Computed values

rhombohedral Sr7Hf(BO3)6 (R-3, #148) by DFT (r2SCAN) -> elastic constant (C11) 86.7 GPa, elastic constant (C12) 15.1 GPa, elastic constant (C13) 18.9 GPa, elastic constant (C33) 107 GPa, elastic constant (C44) 44.1 GPa, elastic constant (C14) -6.8 GPa
Pb2V3O9 (P1) by r2SCAN+U -> elastic constant (C45) -0.6 GPa, elastic constant (C46) 3.6 GPa, elastic constant (C56) -0.8 GPa
AgInTeS4 (Imma) by DFT (r2SCAN) -> elastic constant (C44) 24.6 GPa, elastic constant (C55) 26.5 GPa, elastic constant (C66) 11.0 GPa
triclinic CsC2N7O6 (P-1, #2) by DFT (r2SCAN) -> elastic constant (C44) 3.6 GPa, elastic constant (C55) 3.3 GPa, elastic constant (C66) 5.7 GPa, elastic constant (C14) 0.2 GPa, elastic constant (C15) 0.5 GPa, elastic constant (C16) -0.3 GPa
Ba2Sn2Sb2P (C2/m) by r2SCAN+rVV10 -> elastic constant (C44) 19.0 GPa, elastic constant (C55) 14.7 GPa, elastic constant (C66) 6.4 GPa, elastic constant (C15) 4.7 GPa, elastic constant (C25) 1.4 GPa, elastic constant (C35) 1.5 GPa
monoclinic Y6N3SeS2 (C2/m, #12) by DFT (r2SCAN) -> elastic constant (C11) 254 GPa, elastic constant (C12) 53.9 GPa, elastic constant (C13) 56.6 GPa, elastic constant (C22) 225 GPa, elastic constant (C23) 87.8 GPa, elastic constant (C33) 221 GPa
CaCoPdSi2 (I-4m2) by DFT (r2SCAN) -> elastic constant (C11) 193 GPa, elastic constant (C12) 53.1 GPa, elastic constant (C13) 76.0 GPa, elastic constant (C33) 192 GPa, elastic constant (C44) 73.2 GPa, elastic constant (C66) 66.3 GPa
monoclinic BaInNbO5 (C2/c, #15) by DFT (r2SCAN) (remark: elastically unstable) -> elastic constant (C44) 9.4 GPa, elastic constant (C55) 65.1 GPa, elastic constant (C66) 31.2 GPa, elastic constant (C15) 55.6 GPa, elastic constant (C25) 10.0 GPa, elastic constant (C35) -12.0 GPa